DFT results

With HSE06 on r2SCAN geometries, we obtain for an In atom (neighbours O at 2.10, 2.17, 2.20, 2.20 and 2.48 Å; nearest metal Ga at 2.93 Å; 1.89 Å from the defect) at an O vacancy (charge +1; the missing O was bonded to 2 In and 1 Ga; nearest metals Ga at 1.7 Å, In at 1.9 Å, In at 2.4 Å, Zn at 3.2 Å and Zn at 3.3 Å) in amorphous InGaZnO4 (cooled at 3 K/ps) (remark: a learned potential made the glass; this form is never the stable one in HSE06) a net s spin on the atom (in its PAW sphere) of 0.042 electrons, a net p spin on the atom (in its PAW sphere) of 0.047 electrons and a net d spin on the atom (in its PAW sphere) of 0.017 electrons.